First-principles data

| formula | system | method | remark | result |
|---|---|---|---|---|
| V_O+H+F near the interface of amorphous Al₂O₃ on amorphous InGaZnO₄ | 6.4 Å into the amorphous InGaZnO4 from interface 1 | HSE06 | one site in one model | total spin magnetic moment (q = +2) 0.00 Bohr magnetons |
| clean (0001) face of Al₂O₃ in the alpha phase | C atom (in C2H5Al; bonded to 3 H and C) of reacted AlEt3 (split into C2H5Al (on O) and 2 × C2H5 (on Al)), coverage 0.73 per nm² | r2SCAN ΔSCF on r2SCAN+rVV10 geometries | its lab check passed, but had no case like this; other products may be lower | C 1s XPS peak position on a binding-energy scale zeroed at the adsorbate-free surface's vacuum level and calibrated with one measured line 288.88 eV |
| gas-phase dissociation GeMe2F2⁻ → GeMe2F + F⁻ | - | ωB97M-V//ωB97X-D3(BJ) | not checked against measurements; the ion is at best metastable; a dipole-bound anion wouldn't show in this basis | 0 K dissociation energy 2.15 eV |
| W(110)-(2×1)-O (0.5 ML, threefold hollow sites) | butanethiol adsorbed, 1.13 nm² cell | r2SCAN+rVV10 | not checked against measurements | molecular adsorption energy (negative if bound) -1.39 eV |
| amorphous In-Ga-Zn-O (In:Ga:Zn = 2:1:2) | Zn atom (neighbours O at 1.97, 1.97 and 2.13 Å; nearest metal Ga at 2.84 Å; 1.9 Å from the defect) with the most spin in its sphere at an O vacancy (charge +1; the missing O was bonded to 2 In, 1 Ga and 1 Zn; nearest metals Zn at 1.9 Å, In at 2.2 Å, Ga at 2.4 Å, In at 2.6 Å and Zn at 3.1 Å) | r2SCAN | not checked against measurements; a learned potential made the glass; it may ionize in a larger cell; the isotropic part lacks core polarization; this form is never the stable one in HSE06 | ⁶⁷Zn isotropic hyperfine parameter A_iso 408 MHz; smallest-magnitude principal value of the ⁶⁷Zn hyperfine tensor 401 MHz; ⁶⁷Zn hyperfine coupling Ayy (intermediate-magnitude principal value) 402 MHz; principal value of A(⁶⁷Zn) with the largest magnitude 421 MHz |
| 6-cation-layer free-standing (001) slab of α-PbO₂-structured GeO₂ (Pbcn) | indexed on a 4.3 × 5.3 × 4.8 Å cell, bare | r2SCAN on r2SCAN+rVV10 geometries | not checked against measurements | E_surf (mean of both faces) 1.6 J/m2; relative energy with respect to the bulk rutile phase (P42/mnm) 483.3 meV per cation; bulk energy difference ΔE (parent crystal minus P42/mnm rutile) 108.8 meV per cation; abs. face-to-face vacuum-level offset 0.00 eV |
| gas-phase dissociative ionization e⁻ + Mo(NtBu)Br2 → Mo(NtBu)Br + Br⁺ + 2 e⁻ | - | B2GP-PLYP-D3(BJ)//ωB97X-D3(BJ) | not checked against measurements | Eth (thermochemical, 0 K) 15.46 eV |
| Al₂SiO₅ on (0001) GaN | Ga atom (bonded to 1 O at 1.90 Å and 3 N at 1.92 to 1.95 Å; 0.9 Å into the GaN from the interface at the Ga face (0001) of GaN) in a stack | PBEsol ΔSCF on HSE06 geometries | atoms' shifts narrowly missed their lab check; one small model of the interface | Ga 2p binding energy shift relative to the average inside the GaN layer 0.22 eV; initial-state Ga 2p binding-energy shift with respect to the average line position in the GaN interior -0.02 eV; screening contribution to the Ga 2p binding energy shift relative to the average in the GaN interior 0.24 eV |